Calculated properties

* tetragonal Gd₃S₂F₄ [I4/mmm], ε_[001] = -3%, uniaxial: r2SCAN calculated E_g 0.00 eV
* orthorhombic tridymite (silicon(IV) oxide) [C222₁], ε_[100] = -2%, uniaxial: HSEsol calculated E_g 7.40 eV [experiment: unstrained SiO2 (amorphous, fused silica): band gap = 9.0 eV (298 K)]
* Sn5SiGe6 [P3m1], -3% biaxial strain in the (0001) plane: PBEsol calculated E_g 0.00 eV
* monoclinic Pb₆Sn₄Se₄TeS₅ [Pm]: HSE06 calculated E_g 0.65 eV